Computed values

GaMnRb2N4 (#13); r²SCAN; magnetic moment: 0.00 μ_B/atom
Rb3SeS4 (#5); r2SCAN+rVV10; magnetic moment: 0.00 μ_B/atom
Ta2CdO6 (#136); r²SCAN; magnetic moment: 0.00 μ_B/atom
Ag8NbP7N16 (P-4); r2SCANh; magnetic moment: 0.00 μ_B/atom
SnTe2 (Pa-3); r²SCAN; magnetic moment: 0.00 μ_B/atom
Tl3GaTe4 (I-42m); r2SCAN+rVV10; magnetic moment: 0.00 μ_B/atom
KSr2C2N4 (#156); r2SCAN+rVV10; magnetic moment: 0.00 μ_B/atom
Cu22MgSr6 (#225); r²SCAN (remark: the magnetic order is undecided); magnetic moment: 0.03 μ_B/atom
Re3LaO12 (#176); r2SCAN+rVV10; magnetic moment: 0.00 μ_B/atom
KZr30Ge8N10Te4 (P2/m); r²SCAN; magnetic moment: 0.00 μ_B/atom
SnPbCa2Si2O10 (#2); r²SCAN; magnetic moment: 0.00 μ_B/atom
PdIr2Mn (#129); r²SCAN; magnetic moment: 0.00 μ_B/atom
FeMn4B5 (#62); r²SCAN; magnetic moment: 1.02 μ_B/atom
MoTaThO6 (#7); r2SCAN+U+rVV10; magnetic moment: 0.00 μ_B/atom
cubic perovskite ZrSrO3; r2SCAN+rVV10; magnetic moment: 0.00 μ_B/atom
Al2Pd5La (#139); r²SCAN; magnetic moment: 0.00 μ_B/atom
GaAsO4 (#20); r²SCAN; magnetic moment: 0.00 μ_B/atom
Ta6MgS3 (#139); r2SCAN+rVV10; magnetic moment: 0.00 μ_B/atom
Sn5InFe5MnSc (#65); r²SCAN; magnetic moment: 0.02 μ_B/atom
GaMn4Se4S4 (#216); r2SCAN+rVV10; magnetic moment: 1.15 μ_B/atom
Ta2LaO6 (#155); r²SCAN; magnetic moment: 0.00 μ_B/atom
CuNiC (#164); r²SCAN (remark: the magnetic order is undecided); magnetic moment: 0.16 μ_B/atom
RuC16S7F48 (#8); r2SCAN+rVV10 (remark: the magnetic order is undecided); magnetic moment: 0.03 μ_B/atom
V3In2Na3O12 (#230); r²SCAN; magnetic moment: 0.00 μ_B/atom
B2 RhSc; r²SCAN; magnetic moment: 0.00 μ_B/atom
ThCaBa2H2O4 (#14); r²SCAN; magnetic moment: 0.00 μ_B/atom
MnTa35N18 (Cm); r²SCAN (remark: the magnetic order is undecided); magnetic moment: 0.07 μ_B/atom
TiPb3O6 (#9); r2SCAN+rVV10; magnetic moment: 0.00 μ_B/atom
Sc8B8N3Cl (#156); r²SCAN (remark: the magnetic order is undecided); magnetic moment: 0.02 μ_B/atom
SnSrGe (#156); r2SCAN+rVV10; magnetic moment: 0.00 μ_B/atom
Ca2SrO3 (#139); r²SCAN; magnetic moment: 0.00 μ_B/atom
AuWTa2 (#129); GGA-PBEsol; magnetic moment: 0.00 μ_B/atom